DFT results

PdTi4Te8 (No. 164) by DFT-r2SCAN (remark: the magnetic order is undecided) → largest site-resolved magnetic moment 0.35 Bohr magnetons, saturation magnetization 0.00 T, unsigned degree of spin polarisation at EF 0.00 %, lowest energy among non-FM spin configurations, referenced to FM -3.8 meV per magnetic atom
Pd3AsS5 (No. 19) by DFT-r2SCAN → average volume per atom 18.4 Å³/atom
Zr3V2Si3C (No. 193), (11-20) facet by DFT-r2SCAN → work function φ 4.39 eV
HoErReB6 (No. 55), (2 3 1) facet by r2SCAN+rVV10 → work function φ 3.80 eV
Ni4Ge3Si (P21/m), (10-3) surface, no spin by r2SCAN+rVV10 → work function φ 4.74 eV
Nb3S4 (No. 2) by r2SCAN+rVV10 → largest site-resolved magnetic moment 0.64 Bohr magnetons, saturation magnetization 0.00 T, unsigned degree of spin polarisation at EF 0.00 %, lowest energy among non-FM spin configurations, referenced to FM -16 meV per magnetic atom
PtBe (No. 123), (1 0 1) facet by DFT-r2SCAN → surface energy γ 1.74 J m⁻²
HfNi12In2Ga13 (No. 119), (1 0 1) facet by DFT-r2SCAN (remark: on the Ni side of (101), C next to In and Ni, H to Ga and Ni) → r2SCAN energy of CH4 fragments coadsorbed on neighboring sites 1.20 eV
HfZr2C2Te (No. 194) by DFT-r2SCAN → E_form -1.02 eV per atom
Nb3MoCrSiB2 (No. 42) by DFT-r2SCAN → net magnetic moment μ 0.00 μB per atom
Y4PoTe5 (No. 22) by DFT-HSE06 → calculated smallest valence-to-conduction band separation at the same k-point 1.05 eV, calculated band gap with SOC 0.56 eV
CrSi2 (No. 139), H interstitial by DFT-r2SCAN → H–host binding energy for a single guest atom -1.38 eV, volume occupied by a single inserted H atom 3.4 Å3, change in the cell's net magnetic moment due to a single hydrogen interstitial 0.00 Bohr magnetons
WBSe3 (No. 160) by HSEsol → calculated Eg 1.93 eV
PbZn6Ga8Se20 (No. 82) by r2SCAN+rVV10 → density ρ 5.38 g/cm³, ΔE vs. competing phases 38 meV per atom, atomisation energy per atom 3.32 eV per atom
langasite-type Ca3Al3NbSi2O14, (10-10) facet by DFT-r2SCAN → VBM depth below vacuum 6.68 eV
delafossite CuRhO2 (No. 166) by r2SCAN+U → G 46 GPa, Young modulus 127 GPa
Sr3Ge2Sb4 (No. 7) by r2SCANh → calculated smallest valence-to-conduction band separation at the same k-point 1.27 eV, density ρ 4.97 g/cm³, ΔE vs. competing phases 26 meV per atom
Be3N2 (Pn-3m) by DFT-r2SCAN → E_form -0.92 eV per atom [experimental value: Be3N2 (Ia-3): formation enthalpy -134.5 kcal/mol (298 K)]
NbTe2 (P63/mmc) by r2SCAN+rVV10 → density ρ 6.93 g/cm³, ΔE vs. competing phases -49 meV per atom, atomisation energy per atom 4.47 eV per atom, electronic DOS g(EF) 0.32 per eV per atom [experimental value: NbTe2 (C2/m): density 7.6 g/cm³]
Ca2Si (No. 225) by DD-RSH-CAM → calculated Eg 1.10 eV [experimental value: Ca2Si (Pnma): band gap 0.9 eV (298 K)]
Ti7Nb3MoB12C5 (R3m) by DFT-r2SCAN → average volume per atom 9.3 Å³/atom
Ti3C2N (No. 129) by DFT-r2SCAN → G 207 GPa, Young modulus 497 GPa
Mg31SnO32 (No. 221) by DFT-r2SCAN → net magnetic moment μ 0.00 μB per atom
Be2Sn3Se3S3Cl4 (No. 10) by DD-r2SCANH with spin-orbit coupling → calculated Eg 2.16 eV
LaCuOI2 (No. 11) by DFT-r2SCAN → density ρ 5.61 g/cm³, ΔE vs. competing phases 10 meV per atom, atomisation energy per atom 4.56 eV per atom
In4Se5 (Cmcm) by DFT-HSE06 → calculated smallest valence-to-conduction band separation at the same k-point 1.86 eV
BeSiN2 (P-4m2) by DFT-r2SCAN → E_form -1.39 eV per atom
Hf7Te8 (No. 99) by r2SCAN+D4 → net magnetic moment μ 0.00 μB per atom
W2MoSe3S3 (Cmc21), neutral W vacancy, W-rich by r2SCAN+rVV10 → formation energy E_f 6.12 eV
La8Ni3CoO16 (No. 12) by DFT-r2SCAN (remark: the magnetic order is undecided) → net magnetic moment μ 0.04 μB per atom
Ta3Mo18Tc4S47 (No. 143) by r2SCAN+rVV10 → density ρ 5.35 g/cm³, ΔE vs. competing phases 46 meV per atom, atomisation energy per atom 5.18 eV per atom
Ti8AlSi3 (No. 89) by DFT-r2SCAN → average volume per atom 15.8 Å³/atom